Q: What does r2SCAN give for O interstitial defect in the vicinity of the monoclinic HfO2(001)/a-SiO2 interface (6.3 Å into the monoclinic HfO2 from interface 1, bonded to 3 Hf + 1 O at charge +2, bonded to 3 Hf at charge -2) (remark: one site in one model; a metastable level in HSE06; the defect moves or rebonds away from this site; its depth differs with its charge; the same calculation in HSE06 missed its lab check)?
A: The (-1/-2) charge transition level above the VBM of monoclinic HfO2 is 1.27 eV.